Computed values

Crystal; Space group; Case; Functional; Remark; Result
W7Ti2; P-3m1; Ta_W defect (next to 4 Ti and 10 W), on 1 of 28 sublattice sites; OFR2; -; density of states within about 0.4 eV of the Fermi level 0.750 states/eV per atom
HfSc2S4; Cmmm; H_i[0] defect, 28-atom supercell; vdW-DF-C09; -; density of states within about 0.4 eV of the Fermi level 0.392 states/eV per atom
LaPdAl11; P-1; -; DFT (PBEsol); -; density of states within about 0.4 eV of the Fermi level 0.435 states/eV per atom
MnCu2O5; C2/m; -; vdW-DF2; -; density of states within about 0.4 eV of the Fermi level 0.539 states/eV per atom
Si7C5; Pm; V_C[0] defect (site 1 of 5), 48-atom supercell; r2SCAN meta-GGA; -; density of states within about 0.4 eV of the Fermi level 0.172 states/eV per atom
AuBaGe; P213; As_Ge defect, on 1 of 8 sublattice sites; HSE06 hybrid DFT; -; density of states within about 0.4 eV of the Fermi level 0.378 states/eV per atom
CuAgO2; P63/mmc; -; WC; doubtful: the run may have ended in a false, metastable or unconverged electronic or spin state; "density of states within about 0.4 eV of the Fermi level 0.834 states/eV per atom; spin polarisation near the Fermi level 2.28 %; largest spin moment on one atom 0.138 μB"
PdTa2; Fmmm; -; rev-vdW-DF2; -; density of states within about 0.4 eV of the Fermi level 0.775 states/eV per atom
Pt2YMg; Fm-3m; V_Y[0] defect, 32-atom supercell; BEEF-vdW; -; density of states within about 0.4 eV of the Fermi level 0.404 states/eV per atom
Ba2SrRuO6; R-3; S substituting for O, 1 in 18; DFT-LDA; not the ground state; "density of states within about 0.4 eV of the Fermi level 0.504 states/eV per atom; spin polarisation near the Fermi level 38.07 %; net spin moment of the cell 5.054 μB; largest spin moment on one atom 1.042 μB"
PdFeSb4; P21/c; -; DFT (PBEsol); -; "density of states within about 0.4 eV of the Fermi level 0.662 states/eV per atom; shear modulus (Hill average) 34.88 GPa; Young's modulus (Hill average) 94.12 GPa; Poisson's ratio (Hill average) 0.349; longitudinal speed of sound in a polycrystal 4.210 km/s; transverse speed of sound in a polycrystal 2.028 km/s"
ZrNiInSe3; Cmcm; -; HISS; -; density of states within about 0.4 eV of the Fermi level 0.309 states/eV per atom